Calculated properties

Calculations on interstitial As at the 90° Shockley partial in Si (Fd-3m) (Burgers vector 1/6⟨112⟩, line along ⟨110⟩, glide plane (111), core structure: glide set, with the double-period reconstruction, one defect per 15.4 Å of line) with r2SCAN yield a nearest-neighbor distance of As in bulk, q = 0 of 2.26 Å, a Löwdin partial charge of As in the bulk for the 0 charge state of -0.04 e, a Hirshfeld magnetic moment of As in the bulk in charge state 0 of 0.35 μ_B and a defect-induced volume change upon relaxation in the bulk, charge 0 of 19.9 Å³.